Computed values

1. Ag2TaNbO6 [R3], +4.5% biaxial strain in the (0001) plane, other dimensions held: MACE-MPA-0 (machine-learned potential) E$_{strain}$ 35.97 meV/atom, mean in-plane normal stress in the tension-positive convention 8.025 GPa
2. TiPt$_{4}$Si$_{3}$ [Pm], -2.4% biaxial strain in the (010) plane, other dimensions held: PBEsol (remark: doubtful) E$_{strain}$ 20.70 meV/atom